First-principles data

Formula	Symmetry	System	Theory	VBM depth below vacuum [eV]
Na2AgAsS4(100) surface	I-4	10.5 Å thin film	DFT (LDA)	5.79
beta-TeI	-	2D sheet, layer number N = 1	r2SCAN+D3(BJ)	6.07
GeO2	C2/m	(100) surface, 13.7 Å film	DFT-r2SCAN	8.84
SrSeO3(100) surface	P21/m	12.6 Å thin film	DFT-HSE06	6.01
strontium gold tin selenide SrAu2SnSe4	I222	(010) slab, 7.9 Å thin film	DFT-PBEsol	5.39
CuCo2As2O8(001) surface	P-1	12.4 Å thin film	r2SCAN+rVV10	6.46
lanthanum vanadium oxide LaVO4	I41/a	(001) slab, 11.9 Å thin film	DFT-HSE06	7.82
KCrS2	P-3m1	(11-20) surface, 7.2 Å film	DFT-r2SCAN	3.62
Cd3S2Te	Fdd2	(010) surface, 12.8 Å film	r2SCAN-L	5.75
AlB3P2As2	P3m1	(11-20) surface, 8.4 Å film	DFT-PBEsol	4.88
HfGeSi2O8	Cmm2	(100) surface, 9.2 Å film	DFT-PBEsol	7.06
CsLiPbSe2	C2/m	(110) surface, 8.6 Å film	r2SCAN+rVV10	4.02